Simulation summary

DFT-r2SCAN run on Gd2BiAuO6 (space group No. 2) finished: me* (19° from [01−1]) = 0.58 m₀, me* (15° from [1−1−1]) = 0.91 m₀, me* (29° from [101]) = 1.5 m₀
r2SCAN+rVV10 run on Fr2PdPo2 (space group Immm) finished: a-axis electron effective mass = 0.37 m₀, electron m* (∥ b) = 0.42 m₀, electron effective mass along [001] = 1.6 m₀
r2SCAN+U run on CrV3(PO4)6 (space group No. 146) finished: effective mass of conduction electrons within the a–b plane = 8.7 m₀, electron effective mass along [001] = 8.6 m₀
r2SCAN+rVV10 run on CsAs4O6Br (space group No. 191) finished: effective mass of conduction electrons within the a–b plane = 0.35 m₀, electron effective mass along [001] = 1.1 m₀